Relaxed structures from a DFT study of W at the coincidence interface of Rh(111) with bcc Ta(110)

They can include metastable forms and reference structures, such as a clean host or a free molecule. Learned potentials proposed many of the starting structures, and made any amorphous part.

A periodic cell (Rh83Ta40W), relaxed in r2SCAN with the first 22 atoms held:
124
Lattice="-4.0309 6.9817 0 -6.7181 -6.9817 0 -1.6862 0.5122 24.852" pbc="T T T"
Ta -6.962 -2.056 20.617
Ta -7.423 0.761 20.642
Ta -2.049 0.761 20.642
Ta -5.618 4.926 20.617
Ta -9.33 -3.496 20.652
Ta -9.821 -0.754 20.651
Ta -4.446 -0.754 20.651
Ta -10.343 2.073 20.652
Ta -4.969 2.073 20.652
Ta -7.986 3.486 20.652
Rh -5.959 -2.443 22.842
Rh -4.616 4.539 22.842
Rh -7.479 -4.71 22.873
Rh -8.701 -2.368 22.888
Rh -7.414 -0.171 22.936
Rh -8.74 2.199 22.877
Rh -3.366 2.199 22.877
Rh -6.136 2.272 22.873
Rh -7.358 4.614 22.888
Rh -6.07 6.811 22.936
Rh -10.134 -0.016 22.974
Rh -4.759 -0.016 22.974
Rh -7.072 -6.051 0.291
Rh -8.385 -3.723 0.291
Rh -5.71 -3.697 0.267
Rh -9.748 -1.394 0.295
Rh -7.091 -1.363 0.309
Rh -4.372 -1.394 0.294
Rh -1.717 -1.363 0.308
Rh -5.729 0.929 0.292
Rh -8.431 0.978 0.311
Rh -3.055 0.979 0.313
Rh -7.042 3.258 0.293
Rh -4.366 3.284 0.268
Rh -7.066 -4.483 2.471
Rh -8.417 -2.158 2.48
Rh -5.732 -2.157 2.482
Rh -3.04 -2.158 2.478
Rh -9.763 0.17 2.48
Rh -7.078 0.177 2.481
Rh -4.389 0.171 2.479
Rh -1.702 0.176 2.48
Rh -8.412 2.509 2.478
Rh -5.72 2.499 2.475
Rh -3.038 2.509 2.478
Rh -4.386 4.826 2.48
Rh -5.733 -5.26 4.663
Rh -7.074 -2.933 4.664
Rh -4.39 -2.936 4.655
Rh -8.42 -0.605 4.67
Rh -5.732 -0.602 4.664
Rh -3.041 -0.605 4.668
Rh -7.074 1.722 4.667
Rh -4.387 1.725 4.667
Rh -1.699 1.723 4.666
Rh -5.731 4.047 4.671
Rh -3.045 4.048 4.671
Rh -4.389 6.376 4.67
Rh -8.414 -3.7 6.839
Rh -4.389 -1.4 6.831
Rh -7.094 3.274 6.845
Rh -7.082 -6.035 6.863
Rh -5.737 -3.722 6.854
Rh -9.76 -1.383 6.865
Rh -7.07 -1.385 6.858
Rh -8.421 0.947 6.862
Rh -5.735 0.948 6.851
Rh -3.047 0.945 6.859
Rh -4.389 3.262 6.859
Rh -5.732 5.591 6.864
Rh -7.112 -4.465 9.047
Rh -5.716 -2.191 9.026
Rh -3.049 -2.137 9.049
Rh -1.687 0.145 9.043
Rh -7.072 0.15 9.025
Rh -4.41 0.178 9.042
Rh -4.376 4.805 9.028
Rh -8.422 -2.141 9.062
Rh -9.781 0.187 9.056
Rh -8.443 2.494 9.078
Rh -5.755 2.51 9.063
Rh -3.058 2.486 9.088
Rh -5.711 -0.662 11.216
W -4.485 1.757 11.164
Rh -4.37 6.305 11.231
Rh -4.307 -2.958 11.323
Rh -7.091 -2.904 11.319
Rh -8.425 -0.514 11.257
Rh -3.077 -0.488 11.272
Rh -7.091 1.671 11.318
Rh -1.738 1.671 11.323
Rh -5.718 4.06 11.318
Rh -9.861 1.751 11.353
Rh -2.98 3.98 11.361
Ta -5.445 -2.732 13.549
Ta -5.949 0.101 13.548
Ta -7.806 -4.15 13.556
Ta -8.354 -1.422 13.559
Ta -2.972 -1.418 13.566
Ta -11.325 0.085 13.555
Ta -8.833 1.394 13.576
Ta -3.452 1.407 13.627
Ta -6.47 2.834 13.564
Ta -4.113 4.237 13.575
Ta -6.332 -4.867 15.942
Ta -9.314 -3.45 15.944
Ta -6.886 -2.077 15.924
Ta -9.841 -0.672 15.922
Ta -4.475 -0.682 15.922
Ta -7.412 0.724 15.932
Ta -2.047 0.727 15.927
Ta -7.976 3.517 15.931
Ta -5.55 4.905 15.933
Ta -4.989 2.119 15.962
Ta -7.816 -4.182 18.286
Ta -5.428 -2.777 18.26
Ta -8.376 -1.381 18.272
Ta -3.003 -1.38 18.277
Ta -11.319 0.015 18.289
Ta -5.942 0.011 18.29
Ta -8.899 1.417 18.281
Ta -3.526 1.419 18.286
Ta -6.472 2.8 18.284
Ta -4.085 4.209 18.268

A slab (Rh83Ta40W), relaxed in r2SCAN with the first 22 atoms held:
124
Lattice="-4.0309 6.9817 0 -6.7181 -6.9817 0 0 0 35.43" pbc="T T F"
Ta -6.312 -4.909 13.519
Ta -3.955 -3.496 13.519
Ta -6.962 -2.056 13.484
Ta -9.821 -0.754 13.518
Ta -4.446 -0.754 13.518
Ta -7.423 0.761 13.509
Ta -2.049 0.761 13.509
Ta -4.969 2.073 13.519
Ta -2.612 3.486 13.519
Ta -5.618 4.926 13.484
Rh -4.709 -4.783 15.744
Rh -7.479 -4.71 15.74
Rh -5.959 -2.443 15.709
Rh -3.366 2.199 15.744
Rh -6.136 2.272 15.74
Rh -4.616 4.539 15.709
Rh -8.701 -2.368 15.755
Rh -3.327 -2.368 15.755
Rh -7.414 -0.171 15.803
Rh -2.039 -0.171 15.803
Rh -10.134 -0.016 15.841
Rh -4.759 -0.016 15.841
Ta -7.836 -4.188 6.498
Ta -5.414 -2.79 6.496
Ta -8.371 -1.395 6.5
Ta -2.997 -1.395 6.499
Ta -5.955 0.002 6.498
Ta -0.58 0.002 6.497
Ta -8.911 1.396 6.503
Ta -3.537 1.396 6.503
Ta -6.493 2.794 6.497
Ta -4.071 4.192 6.495
Ta -6.354 -4.884 8.788
Ta -3.939 -3.489 8.778
Ta -6.897 -2.094 8.786
Ta -9.852 -0.695 8.786
Ta -4.477 -0.695 8.786
Ta -7.428 0.7 8.789
Ta -2.053 0.7 8.789
Ta -5.012 2.097 8.788
Ta -2.596 3.493 8.778
Ta -5.553 4.888 8.785
Ta -7.821 -4.192 11.137
Ta -5.429 -2.787 11.126
Ta -8.38 -1.393 11.137
Ta -3.005 -1.392 11.137
Ta -8.908 1.402 11.143
Ta -3.533 1.403 11.142
Ta -6.477 2.789 11.138
Ta -4.086 4.195 11.126
Ta -5.948 -0.001 11.154
Ta -0.574 -0.001 11.154
Rh -6.078 -5.486 18.034
Rh -7.389 -3.18 17.99
Rh -4.692 -3.206 18.014
Rh -6.056 -0.874 18.021
Rh -8.773 -0.846 18.031
Rh -3.397 -0.845 18.033
Rh -7.41 1.446 18.021
Rh -2.035 1.448 18.014
Rh -4.737 1.494 18.032
Rh -6.046 3.802 17.99
Rh -3.348 3.775 18.014
Rh -4.712 6.107 18.019
Rh -6.057 -3.954 20.204
Rh -7.407 -1.64 20.206
Rh -4.718 -1.64 20.203
Rh -2.032 -1.637 20.209
Rh -8.754 0.695 20.209
Rh -6.066 0.691 20.209
Rh -3.376 0.696 20.204
Rh -0.693 0.692 20.203
Rh -7.399 3.023 20.199
Rh -4.713 3.029 20.201
Rh -2.024 3.021 20.202
Rh -3.375 5.342 20.204
Rh -7.404 -4.738 22.395
Rh -4.713 -4.735 22.403
Rh -8.751 -2.412 22.399
Rh -6.057 -2.41 22.398
Rh -3.371 -2.41 22.4
Rh -10.082 -0.076 22.379
Rh -7.406 -0.086 22.404
Rh -4.726 -0.076 22.38
Rh -2.029 -0.085 22.399
Rh -6.061 2.232 22.38
Rh -3.374 2.243 22.399
Rh -4.72 4.57 22.399
Rh -6.06 -5.514 24.61
Rh -7.404 -3.184 24.61
Rh -4.715 -3.184 24.599
Rh -8.754 -0.862 24.607
Rh -6.058 -0.853 24.61
Rh -3.362 -0.865 24.607
Rh -7.405 1.464 24.611
Rh -4.72 1.468 24.611
Rh -2.034 1.469 24.601
Rh -6.064 3.807 24.61
Rh -3.377 3.792 24.602
Rh -4.731 6.118 24.609
Rh -6.044 -3.94 26.778
Rh -7.407 -1.634 26.779
Rh -4.689 -1.635 26.777
Rh -8.766 0.669 26.784
Rh -6.059 0.694 26.789
Rh -3.355 0.653 26.782
Rh -0.701 0.672 26.783
Rh -7.396 3.039 26.782
Rh -2.037 3.017 26.777
Rh -4.741 3.056 26.781
Rh -3.407 5.346 26.779
W -2.032 -1.636 26.866
Rh -7.4 -4.718 28.918
Rh -4.727 -4.749 28.922
Rh -8.738 -2.417 28.923
Rh -6.067 -2.406 28.928
Rh -10.095 -0.085 28.948
Rh -7.406 -0.08 28.922
Rh -4.711 -0.076 28.944
Rh -6.057 2.245 28.942
Rh -3.369 2.247 28.919
Rh -3.364 -2.405 28.957
Rh -2.029 -0.094 28.957
Rh -4.728 4.578 28.958

A slab (Rh84Ta40W), relaxed in r2SCAN with the first 22 atoms held:
125
Lattice="-4.0309 6.9817 0 -6.7181 -6.9817 0 0 0 35.43" pbc="T T F"
Ta -6.312 -4.909 13.519
Ta -3.955 -3.496 13.519
Ta -6.962 -2.056 13.484
Ta -9.821 -0.754 13.518
Ta -4.446 -0.754 13.518
Ta -7.423 0.761 13.509
Ta -2.049 0.761 13.509
Ta -4.969 2.073 13.519
Ta -2.612 3.486 13.519
Ta -5.618 4.926 13.484
Rh -4.709 -4.783 15.744
Rh -7.479 -4.71 15.74
Rh -5.959 -2.443 15.709
Rh -3.366 2.199 15.744
Rh -6.136 2.272 15.74
Rh -4.616 4.539 15.709
Rh -8.701 -2.368 15.755
Rh -3.327 -2.368 15.755
Rh -7.414 -0.171 15.803
Rh -2.039 -0.171 15.803
Rh -10.134 -0.016 15.841
Rh -4.759 -0.016 15.841
W -5.004 2.094 4.791
Ta -8.371 -1.394 6.43
Ta -5.93 0.025 6.383
Ta -0.587 0.041 6.45
Ta -4.095 4.172 6.382
Ta -7.795 -4.11 6.457
Ta -5.406 -2.826 6.45
Ta -2.996 -1.396 6.45
Ta -8.949 1.321 6.464
Ta -3.432 1.375 6.58
Ta -6.592 2.814 6.569
Ta -6.889 -2.086 8.749
Ta -9.859 -0.703 8.75
Ta -6.355 -4.884 8.778
Ta -3.966 -3.48 8.825
Ta -4.482 -0.698 8.778
Ta -7.436 0.685 8.777
Ta -2.029 0.691 8.837
Ta -2.588 3.508 8.767
Ta -5.549 4.891 8.777
Ta -5.012 2.098 8.883
Ta -7.82 -4.202 11.136
Ta -5.444 -2.778 11.128
Ta -8.378 -1.392 11.114
Ta -3.006 -1.392 11.138
Ta -8.909 1.414 11.14
Ta -4.084 4.191 11.126
Ta -5.95 0.005 11.153
Ta -0.561 -0.007 11.156
Ta -3.528 1.404 11.163
Ta -6.483 2.791 11.156
Rh -6.078 -5.488 18.036
Rh -7.388 -3.18 17.991
Rh -4.691 -3.207 18.015
Rh -6.053 -0.876 18.02
Rh -8.771 -0.846 18.035
Rh -3.396 -0.846 18.035
Rh -7.408 1.448 18.017
Rh -2.034 1.448 18.017
Rh -4.734 1.494 18.037
Rh -6.044 3.801 17.991
Rh -3.347 3.776 18.016
Rh -4.71 6.106 18.02
Rh -6.055 -3.955 20.205
Rh -7.404 -1.638 20.207
Rh -4.716 -1.639 20.207
Rh -2.03 -1.638 20.207
Rh -8.75 0.694 20.209
Rh -6.063 0.691 20.209
Rh -3.376 0.694 20.209
Rh -0.689 0.691 20.209
Rh -7.395 3.021 20.203
Rh -4.711 3.027 20.204
Rh -2.021 3.021 20.203
Rh -3.372 5.343 20.208
Rh -7.401 -4.736 22.395
Rh -4.711 -4.738 22.399
Rh -8.745 -2.412 22.401
Rh -6.057 -2.412 22.398
Rh -3.37 -2.412 22.401
Rh -10.088 -0.083 22.398
Rh -7.4 -0.084 22.398
Rh -4.713 -0.083 22.398
Rh -2.026 -0.084 22.399
Rh -6.057 2.245 22.395
Rh -3.368 2.244 22.399
Rh -4.713 4.57 22.398
Rh -6.057 -5.513 24.604
Rh -7.401 -3.186 24.605
Rh -4.714 -3.185 24.606
Rh -8.745 -0.859 24.605
Rh -6.058 -0.858 24.606
Rh -3.37 -0.859 24.605
Rh -7.401 1.468 24.603
Rh -4.713 1.469 24.604
Rh -2.027 1.468 24.603
Rh -6.057 3.796 24.605
Rh -3.37 3.797 24.606
Rh -4.714 6.124 24.605
Rh -6.059 -3.963 26.783
Rh -7.403 -1.636 26.784
Rh -4.716 -1.635 26.783
Rh -2.029 -1.636 26.784
Rh -8.746 0.691 26.784
Rh -6.059 0.692 26.783
Rh -3.372 0.691 26.784
Rh -0.685 0.692 26.783
Rh -7.404 3.019 26.785
Rh -4.716 3.019 26.783
Rh -2.029 3.019 26.784
Rh -3.373 5.346 26.784
Rh -7.4 -4.736 28.936
Rh -4.713 -4.735 28.936
Rh -8.743 -2.408 28.936
Rh -6.056 -2.408 28.936
Rh -3.369 -2.408 28.936
Rh -10.087 -0.081 28.936
Rh -7.4 -0.081 28.936
Rh -4.712 -0.081 28.936
Rh -2.025 -0.081 28.936
Rh -6.056 2.246 28.936
Rh -3.369 2.246 28.936
Rh -4.712 4.574 28.936
